## zinc blende GaAs, beryllium–vacancy complex (Be_Ga–Vac_As), charge +1, spin 1/2, about Cs symmetry, nucleus: As with 4 Ga at 2.45 to 2.47 Å, 2.46 Å from the atom with the most spin, mean of 2 alike
HSE06 results
remark: this charge is never the stable one
quadrupole coupling eQVzz/h of ⁷⁵As: 27.4 MHz
field-gradient asymmetry η: 0.40
net spin on the atom (in its Voronoi cell): 0.039 electrons
net s spin on the atom (in its PAW sphere): 0.002 electrons
net p spin on the atom (in its PAW sphere): 0.016 electrons
net d spin on the atom (in its PAW sphere): 0.001 electrons